Calculated properties

Task: estimate the LAK with a full core hole on r2SCAN geometries result for an O atom (neighbours Ga at 1.83 Å (which has 4 O), In at 2.12 Å (4 O), In at 2.13 Å (4 O); 2.69 Å from the defect) at an O vacancy (charge 0; the missing O was bonded to 3 In; nearest metals In at 1.4 Å, In at 2.1 Å, In at 2.2 Å, Ga at 3.1 Å and Zn at 3.3 Å) in amorphous multicomponent oxide with In, Ga and Zn cations in a mole ratio of 2:3:1 (broadened by 1 eV, energy scale aligned to the experimental peak of ZnO) (remark: not checked against measurements; a learned potential made the glass).
Answer: O K-edge XANES peak height (absolute cross section, peak 1 of 4) 0.51 Mb, oxygen K-edge photoabsorption cross section at peak 2 of 4 0.90 Mb, O K-edge XANES peak cross-section (peak 3 of 4) 0.85 Mb and photoabsorption cross-section σ at O K-edge peak 4 of 4 0.36 Mb

Task: estimate the LAK with a full core hole on r2SCAN geometries result for an O atom (neighbours Ga at 1.90 Å (which has 5 O), Zn at 1.92 Å (4 O), In at 2.12 Å (5 O)) in a-InGaZnO4 at a low density of 4.75 g/cm³ (undefected host, quenched structure no. 5, broadening width 1 eV, energies corrected to reproduce the experimental peak in ZnO) (remark: not checked against measurements; a learned potential made the glass).
Answer: O K-edge XANES peak height (absolute cross section, peak 1 of 3) 1.10 Mb, oxygen K-edge photoabsorption cross section at peak 2 of 3 0.76 Mb and O K-edge XANES peak cross-section (peak 3 of 3) 0.44 Mb

Task: estimate the r2SCAN with a full core hole result for an O atom (neighbours Zn at 1.97 Å (which has 4 O), Zn at 1.97 Å (4 O), In at 2.17 Å (6 O), In at 2.30 Å (6 O)) in amorphous In-Zn oxide (In:Zn = 2:1) (defect-free, quenched sample 2, 1 eV broadening, energy scale calibrated to ZnO's measured peak) (remark: not checked against measurements; a learned potential made the glass).
Answer: O K-edge XANES peak height (absolute cross section, peak 1 of 3) 1.34 Mb, oxygen K-edge photoabsorption cross section at peak 2 of 3 0.69 Mb and O K-edge XANES peak cross-section (peak 3 of 3) 0.42 Mb

Q: What does r2SCAN with half a core hole give for an O atom (neighbours Ga at 1.82 Å (which has 4 O), In at 2.12 Å (6 O), In at 2.15 Å (6 O)) in amorphous In-Ga oxide (In:Ga = 1:2) (defect-free, quenched sample 6, 1 eV broadening, energy scale calibrated to ZnO's measured peak) (remark: not checked against measurements; a learned potential made the glass)?
A: The O K-edge XANES peak height (absolute cross section, peak 1 of 5) is 1.04 Mb, the oxygen K-edge photoabsorption cross section at peak 2 of 5 is 1.01 Mb, the O K-edge XANES peak cross-section (peak 3 of 5) is 0.83 Mb, the photoabsorption cross-section σ at O K-edge peak 4 of 5 is 0.57 Mb and the photoabsorption cross-section σ at O K-edge peak 5 of 5 is 0.49 Mb.

Task: estimate the r2SCAN with half a core hole result for the mean spectrum of 8 random O atoms in amorphous multicomponent oxide with In, Ga and Zn cations in a mole ratio of 1:3:2 (undefected host, quenched structure no. 5, broadening width 1 eV, energies corrected to reproduce the experimental peak in ZnO) (remark: not checked against measurements; a learned potential made the glass).
Answer: O K-edge XANES peak height (absolute cross section, peak 1 of 2) 1.01 Mb and oxygen K-edge photoabsorption cross section at peak 2 of 2 1.07 Mb

Q: What does r2SCAN with a full core hole give for an O atom (neighbours Ga at 1.84 Å (which has 4 O), Ga at 1.85 Å (5 O), Zn at 2.09 Å (4 O)) in amorphous Ga-Zn mixed oxide with a molar Ga-to-Zn ratio of 2:1 (undefected host, quenched structure no. 4, broadening width 1 eV, energies corrected to reproduce the experimental peak in ZnO) (remark: not checked against measurements; a learned potential made the glass)?
A: The O K-edge XANES peak height (absolute cross section, peak 1 of 3) is 1.06 Mb, the oxygen K-edge photoabsorption cross section at peak 2 of 3 is 0.73 Mb and the O K-edge XANES peak cross-section (peak 3 of 3) is 0.47 Mb.

Task: estimate the LAK with a full core hole on r2SCAN geometries result for an O atom (neighbours Zn at 1.86 Å (which has 3 O), Ga at 1.87 Å (4 O), Ga at 1.97 Å (4 O); 2.21 Å from the defect) at an O vacancy (charge +2; the missing O was bonded to 1 Ga and 3 Zn; nearest metals Ga at 2.1 Å, Zn at 2.2 Å, Zn at 2.4 Å, Zn at 3.1 Å and Zn at 3.1 Å) in amorphous Ga-Zn mixed oxide with a molar Ga-to-Zn ratio of 1:2 (broadened by 1 eV, energy scale aligned to the experimental peak of ZnO) (remark: not checked against measurements; a learned potential made the glass).
Answer: O K-edge XANES peak height (absolute cross section, peak 1 of 3) 1.14 Mb, oxygen K-edge photoabsorption cross section at peak 2 of 3 1.01 Mb and O K-edge XANES peak cross-section (peak 3 of 3) 0.46 Mb

Q: What does LAK with a full core hole on r2SCAN geometries give for an O atom (neighbours Zn at 1.92 Å (which has 4 O), Zn at 1.99 Å (4 O), Zn at 2.07 Å (5 O), In at 2.14 Å (5 O)) in amorphous In-Ga-Zn oxide (In:Ga:Zn = 1:3:6) (defect-free, quenched sample 7, 1 eV broadening, energy scale calibrated to ZnO's measured peak) (remark: not checked against measurements; a learned potential made the glass)?
A: The O K-edge XANES peak height (absolute cross section, peak 1 of 3) is 0.93 Mb, the oxygen K-edge photoabsorption cross section at peak 2 of 3 is 0.87 Mb and the O K-edge XANES peak cross-section (peak 3 of 3) is 0.53 Mb.